DFT results

Formula & System & Functional & Remark & Result \\
\hline
B1 magnesium monoxide & N(O)-Ga(Mg), global-minimum configuration found for each charge state & r²SCAN & not checked against measurements & ε(0/+) − Ev 0.90 eV; pressure dependence of the (+1/0) level above EV, d(ET − EV)/dP -3 meV/GPa; d[EC − ε(+1/0)]/dP 64 meV/GPa \\
interstitial O atom in the vicinity of the a-HfO2/a-InGa3Zn2O8 interface & d = 0.7 Å into a-HfO2 from interface 1, configuration 2 O at q = +2 and 2 Hf + 2 Zn at q = -2, EF − EV(a-InGa3Zn2O8) = 0, O2-molecule chemical potential & HSE06 & one site in one model; not converged with the cell's size; not checked against measurements & defect formation energy in charge state +2 -1.85 eV; defect formation energy in charge state +1 -0.61 eV \\
α-cristobalite SiO2(101) with 4.9 single silanols per nm² & C atom (in C5CrO5; bonded to O and Cr; C-O 1.15 Å, C-Cr 1.83 Å) of the adsorbed product of the step Cr(CO)6 → Cr(CO)5* + CO, coverage 0.61 per nm² & r2SCAN on r2SCAN+rVV10 geometries & the product may have lower forms & net Bader charge of the carbon atom in the ground state 0.88 e \\
SnS-type single-layer PbGeSSe (top sublayer Ge + Se, bottom sublayer Pb + S) & in a form that is relaxed from a start with the two planes slid opposite ways, and the metals close together between the chalcogens, on the polar form's lattice & r²SCAN & not checked against measurements & total energy minus that of the polar form 332.07 meV per 4-atom cell \\
dissociation of gaseous Y(OAc)3 into Y(OAc)2 and OAc & - & r2SCAN-D4//ωB97X-D3(BJ) & not checked against measurements & BDE at 0 K 5.71 eV \\
O on N's site with added H near the interface of pseudomorphic Al0.25Ga0.75N on GaN(0001) & 4.2 Å into the GaN from its (0001) gallium-face interface with Al0.25Ga0.75N (interface 1) & TASK & one site in one model; shallow levels aren't counted; the passivant doesn't stay bonded at the defect & preferred charge state in the p-type limit (Fermi level at the GaN VBM) 2 e; most stable defect charge when the Fermi energy is at the bottom of the GaN conduction band 0.00 e \\
non-crystalline WO3 & reaction W-O + NH3 → W-NH2 + H-O of one molecule with one W-O bond, before gas exposure, at one 1.94 Å bond chosen for a low TS, where the attacked W is 5-fold coordinated by O and the leaving O is 2-fold coordinated by W with a bond angle of 105° & r2SCAN+rVV10 & a learned potential made the glass; its cells are open ones, with large voids & Bader charge on the attacked W atom 3.01 e; net atomic charge of the leaving O from Bader analysis -1.04 e \\
amorphous In-Ga-Zn oxide (In:Ga:Zn = 1:3:2) & O atom (bonded to 1 In, 2 Ga and 1 Zn; 3.05 Å from the defect) at an O vacancy (charge 0; the missing O was bonded to 1 In and 2 Zn; nearest metals Zn at 1.8 Å, In at 1.8 Å, Zn at 1.8 Å, In at 3.4 Å and In at 3.4 Å) & r²SCAN & not checked against measurements; a learned potential made the glass; with the core hole its sign may differ & initial-state ΔBE(O 1s) vs. the O mean in the defect-free film 0.19 eV; change in the atom's initial-state O 1s binding energy on introducing the defect 0.04 eV \\